Simulation summary

Task: estimate the LAK on r2SCAN geometries result for a Zn atom (bonded to 5 O; 2.54 Å from the defect) at an O vacancy holding two H (charge +2; as one H on metal and a hydroxyl; the missing O was bonded to 1 In and 3 Zn; nearest metals Zn at 2.0 Å, Zn at 2.3 Å, Zn at 2.4 Å, In at 2.4 Å and Zn at 3.2 Å) in a-InZnO (In:Zn = 1:3) (remark: such values missed their lab check; a learned potential made the glass).
Answer: nuclear quadrupole coupling constant C_Q of ⁶⁷Zn 10.0 MHz

Task: estimate the LAK on r2SCAN geometries result for an H atom (of a hydroxyl; nearest O at 0.974 and 2.37 Å; its O has Ga at 1.95 Å (which has 4 O), In at 2.29 Å (6 O)) at interstitial H (charge -1; as a hydroxyl; nearest metals Ga at 2.4 Å, In at 2.5 Å, Zn at 2.6 Å, In at 2.7 Å and Zn at 2.7 Å) in non-crystalline InGaZnO₄ formed by cooling at 270 kelvin per picosecond (remark: such values missed their lab check, which had only other elements; a learned potential made the glass; it may ionize in a larger cell; metals trap two of the electrons, and in HSE06 such forms are almost never as stable as charge +1; includes a lasting rearrangement of the glass).
Answer: NQCC C_Q for ²H 0.272 MHz and EFG asymmetry parameter η 0.06

Task: estimate the r2SCAN on r2SCAN+rVV10 geometries result for a surface O atom (bonded to 2 H and Al; donating an H bond to O; level with the adsorbate-free surface's top heavy atom) beside reacted CF3COOH (split into C2F3O2 (on Al) and H (on O)) on amorphous Al₂O₃ with 7.2 OH groups/nm² (at a coverage of 0.90/nm²) (remark: one small patch, and a learned potential made the glass; the surface is metastable, as it has a lower form; other products may be lower).
Answer: initial-state Bader charge of O (no core hole) -1.38 e and net Bader charge of the core-ionized oxygen atom, core-hole charge included -0.99 e

Task: estimate the HSE06 on r2SCAN geometries result for the nearest metal to an H on metal at an O vacancy holding one H (charge +1) in a-InZnO (In:Zn = 1:1) (remark: such values missed their lab check, which had only other elements; a learned potential made the glass; some sites include a lasting rearrangement of the glass).
Answer: average absolute ¹¹⁵In quadrupole coupling constant C_Q over 6 sites occupied by In 226 MHz, magnitude of the ¹¹⁵In NQCC C_Q, lowest of 6 In-occupied sites 167 MHz, highest absolute value of C_Q(¹¹⁵In) across 6 sites occupied by indium 269 MHz and 1σ scatter of absolute ¹¹⁵In C_Q values over 6 sites occupied by In 41 MHz

Q: What does r2SCAN+rVV10 on rescaled r2SCAN geometries give for the point defect Bᵢ in tantalum(III) nitride (TaN) in No. 187 (most stable site, B taken from α-rhombohedral B) (remark: not checked against measurements)?
A: The energy of solution ΔE_sol (ZPE not included) is 5.59 eV.

Q: What does transition-state theory with Eckart tunneling on PBE0-D3(BJ)//ωB97X-D3(BJ) give for the silylation channel of the gas-phase SiCl(CH₃)₃ + SiH₄ reaction leading to CH₃Si(CH₃)₂SiH₃ + HCl (remark: not checked against measurements)?
A: The log₁₀ of the rate coefficient in cm³ molecule⁻¹ s⁻¹ at 100 °C in the high-pressure limit is -44.4, the log₁₀ of the rate coefficient in cm³ molecule⁻¹ s⁻¹ at 200 °C in the high-pressure limit is -37.6, the log₁₀ of the rate coefficient in cm³ molecule⁻¹ s⁻¹ at 300 °C in the high-pressure limit is -33.1 and the log₁₀ of the rate coefficient in cm³ molecule⁻¹ s⁻¹ at 400 °C in the high-pressure limit is -30.0.

Task: estimate the harmonic transition-state theory on r2SCAN+rVV10//rev-vdW-DF2 result for the step in which adsorbed CH₃N(CH₂)CH₂CH(CH₃)O and adsorbed O react to give adsorbed CH₃N(CH)CH₂CH(CH₃)O and adsorbed OH on Ni(111) (remark: the same calculation in rev-vdW-DF2 missed its lab check on barriers).
Answer: log10 k_fwd (s⁻¹ per site, unit coverages) at 200 °C 3.5, log10 k_fwd (s⁻¹ per site, unit coverages) at 300 °C 5.2, log10 k_fwd (s⁻¹ per site, unit coverages) at 400 °C 6.5 and 300 °C reverse rate constant per site at unit coverages, log10(k/s⁻¹) 4.0

Q: What does LAK on r2SCAN geometries give for a Ga atom (bonded to 4 O at 1.82 to 1.89 Å) in amorphous Ga-Zn oxide (Ga:Zn = 2:1) (defect-free, quenched sample 1) (remark: such values missed their lab check; a learned potential made the glass; the sign means little, as η is near 1)?
A: The ⁷¹Ga C_Q is 15.4 MHz.

Q: What does r2SCAN-D4//ωB97X-D3(BJ) give for the capture of a free electron by vapor-phase HfCl(NH₂)₃ with dissociation to HfCl(NH₂)₂⁻ + NH₂ (remark: not checked against measurements)?
A: The thermodynamic threshold (T = 0 K) is 4.03 eV.

Q: What does binary-encounter-Bethe (BEB) theory on Hartree-Fock orbitals with an ωB97M-V threshold give for gaseous GeCl3(Me-amd) (name: trichloro(N,N'-dimethylacetamidinato)germane) (remark: not checked against measurements)?
A: The σ_ion (total, electron impact, 10 eV) is 0.173 Å², the σ_ion (total, electron impact, 12 eV) is 0.589 Å², the σ_ion (total, electron impact, 15 eV) is 3.04 Å², the σ_ion (total, electron impact, 20 eV) is 8.45 Å², the σ_ion (total, electron impact, 30 eV) is 16.6 Å² and the σ_ion (total, electron impact, 50 eV) is 23.7 Å².

Task: estimate the PBE0-D3(BJ)//ωB97X-D3(BJ) result for the gas-phase ion-pair formation e⁻ + Zn(acac) → Zn⁺ + acac⁻ + e⁻ (acac: acetylacetonato) (remark: not checked against measurements).
Answer: thermodynamic threshold (T = 0 K) 8.32 eV

Task: estimate the rev-vdW-DF2 result for MoBr* on Si-terminated tetragonal MoSi₂(112) with O* preadsorbed at 12.1 nm⁻² (periodic surface cell of 1.24 square nanometres) (remark: this method missed its lab check on clean surfaces; the surface itself rearranges; the layer rearranges into a higher form than its reference, and a lower one may exist; the layer has a lower arrangement that the search missed; may include a further rebuilding of the surface).
Answer: formation energy, ΔE_form, using solid Mo, HBr gas and H₂ gas as references 0.07 eV and E_ads − E_ads(clean surface), positive if weaker 1.62 eV

Q: What does LDA give for vacancy-compensated Y-doped Pca2₁ Hf₀.₅Zr₀.₅O₂, Y on 6.25% of cation sites and vacancies on 1.56% of O sites ((001) film, -1% biaxial strain, Hf₁₅Zr₁₅Y₂O₆₃ SQS cell, homogeneous polarization switching via Pbcm with O crossing the cation planes) (remark: the same calculation in r2SCAN+rVV10 missed its lab check; real films switch at far lower fields)?
A: The intrinsic coercive field from the maximum slope of the switching path, forward is 19.2 MV/cm and the intrinsic switching field from the maximum slope of the energy path, backward is 18.4 MV/cm.

Q: What does harmonic transition-state theory on rev-vdW-DF2 give for CCCCC* → CCCC* + C* on Al-terminated Al₃Ta(110) (remark: this method missed its lab check on barriers)?
A: The log10 of the forward rate coefficient in s⁻¹ at 200 °C is -0.7, the log10 of the forward rate coefficient in s⁻¹ at 300 °C is 1.6, the log10 of the forward rate coefficient in s⁻¹ at 400 °C is 3.2 and the 300 °C reverse rate constant per site at unit coverages, log10(k/s⁻¹) is 8.6.

Task: estimate the transition-state theory on r2SCAN+rVV10 result for the reaction Zr(NMe2)4 → ZrC8H24N4* (in which the surface's N-Si bond parts; Zr(NMe2)4 = tetrakis(dimethylamido)zirconium) on amorphous Si₃N₄ surface with 4.3 NH₂ nm⁻² and 4.3 NH nm⁻² (surface cell area 1.16 nm², p = 10 Pa) (remark: this method missed its lab check on sticking probabilities; its edge-sharing tetrahedra may be unusually reactive; one patch of a glass that a learned potential made; the slab has a lower form; with estimated vibrations).
Answer: lg(A/s⁻¹) for the forward reaction of the adsorbed reactant, T = 250 °C 10.5 and log10 of the rate constant from the adsorbed state in s⁻¹ at 250 °C -1.9

Task: estimate the ωB97M-V/C-PCM//B3LYP-D4 result for the Si(NH₂)₃-NHSiF₃ + H₃O⁺ acid hydrolysis reaction in water (Si–N cleavage, silicon nitride cluster model) (plus 3 explicit H2O, etchant conc. 1 M, proceeding associatively) (remark: this method missed its lab check; probably overstates the barrier, as another protonated group would leave first; ωB97M-V's Si-N barriers are far below those from measured etch rates).
Answer: Δ‡G at 25 °C (greatest increase from the reactants or any preceding local minimum) 108.2 kJ/mol and base-10 logarithm of the per-bond Eyring rate in s⁻¹ at 25 °C and an etchant concentration of 1 mol L⁻¹ -6.2

Q: What does r2SCAN+rVV10 give for the etch step (*O)SiCl3 + HF(g) → *OH + SiCl3F(g) (HF breaking the last Si-O back bond; once the site has reacted with 1 HCl) on α-quartz SiO2(0001) with 9.7 geminal silanols per nm² (1.44 nm² cell) (remark: charges from the smooth valence density)?
A: The Bader charge of the reacting O atom at the transition state is -1.56 e, the Bader charge of the reacting Si atom at the transition state is 3.01 e, the Bader charge of the reacting F atom at the transition state is -0.80 e and the Bader charge of the reacting H atom at the transition state is 0.70 e.

Q: What does B2GP-PLYP-D3(BJ)//ωB97X-D3(BJ) give for the gas-phase dissociative ionization e⁻ + InMe2(iBu) → InMe(iBu) + CH3⁺ + 2 e⁻ (remark: not checked against measurements)?
A: The thermodynamic threshold (T = 0 K) is 12.41 eV.

Task: estimate the RPBE-D3//r2SCAN+rVV10 result for N₂H₄ on the fully Si–CH₃ terminated Si(111) surface (molecular adsorption, coverage 0.87 nm⁻²) (remark: not checked against measurements).
Answer: adsorption energy E_ads (negative = exothermic) -0.20 eV

Q: What does r2SCAN give for vacancy-compensated Mg-doped Pca2₁ HfO₂, Mg on 3.12% of cation sites and vacancies on 1.56% of O sites ((111) film, biaxial strain ε = 0%, one Hf₃₁MgO₆₃ quasirandom cell, lowest-lying unconstrained +P to −P path found, 32 f.u.) (remark: not checked against measurements)?
A: The barrier height for polarization switching is 40.0 meV per formula unit.

Q: What does RPBE//rev-vdW-DF2 give for the reaction RhCp(CO)2* + O* → RhCp(CO)* + CO2* on Rh(111) (remark: this method puts whole depositions too far uphill)?
A: The reaction energy with each species adsorbed separately is 0.35 eV.

Task: estimate the B2GP-PLYP-D3(BJ)//ωB97X-D3(BJ) result for the gas-phase dissociative electron attachment e⁻ + Mo(EtCp)(NO) → Mo(NO) + EtCp⁻ (remark: not checked against measurements; a ground state's spin is unsure; spin-contaminated).
Answer: thermodynamic threshold (T = 0 K) 2.13 eV

Task: estimate the r2SCAN result for CaPtSn in No. 62 (crystal structure from r2SCAN, cell edges b, a, c in order of increasing length).
Answer: ρ₀λ product along a (constant mean free path approximation) 31.5 ×10⁻¹⁶ Ω m², (ρ₀λ)_b, constant mean free path 16.7 ×10⁻¹⁶ Ω m², ρλ along the c axis at constant λ 17.5 ×10⁻¹⁶ Ω m² and resistivity-mean free path product ρλ in the constant-λ approximation (from the orientationally averaged conductivity) 20.1 ×10⁻¹⁶ Ω m²

Task: estimate the r2SCAN+rVV10 result for a Ge atom (in GeH3; bonded to 3 H, and to 3 Ru of the surface) of reacted GeH4 (split into GeH3 (on Ru) and H (on Ru)) on (2×2)-O/Ru(0001) (0.25 ML, hcp hollow) (at a coverage of 0.99/nm²) (remark: other products may be lower).
Answer: minimum Ge–H bond length 1.53 Å, maximum bond distance r_max(Ge–H) 1.80 Å, shortest Ge–Ru bond length to the surface 2.50 Å, longest adsorbate–surface Ge–Ru bond 2.89 Å and height along the surface normal, measured from the adsorbate-free slab's topmost heavy atom 1.0 Å